Cadmium on the magnesium site in Ba₂MgBiO₆ (Fm3̄m) (1 out of 4) was studied in MVS, where its near-Fermi-level density of states (DOS, window half-width ≈ 0.4 eV) equals 0.725 states/eV per atom.
A sheet of ZrS2 (R-3m) (3 layers) was studied in vdW-DF3-opt1, where its energy of cleavage equals 0.3 J/m2.
Within DFT-PBEsol, the (100) surface of Na₂LiPSe₄ (I4̄) (film 10.7 angstroms in thickness) is found to have a surface formation energy of 0.2 J/m2.
Within HISS, the (100) surface of MoAl4 (I4/m) (13.1 Å film) is found to have a work function φ of 4.7 eV.
Within DFT-HSE06, LaCoAl (Pbcm) (remark: doubtful: it includes the strain energy of another functional's geometry) is found to have an E_f of -0.1 eV per atom.
The (101̄0) surface of Zr₂NiP₂ (P6₃/mmc) (film 13.0 angstroms in thickness) was studied in DFT-HSE06 (remark: doubtful: it includes the strain energy of another functional's geometry), where its surface formation energy equals 2.3 J/m2.
Sn substituting for P (site 2 of 4) in SrP3 (C2/m) (1 in 24) was studied in DFT-PBEsol, where its theoretical electronic gap between occupied and empty levels equals 0.000 eV.
Within DFT-HSE06, MgPtSn (F-43m) is found to have a near-Fermi-level density of states (DOS, window half-width ≈ 0.4 eV) of 0.373 states/eV per atom.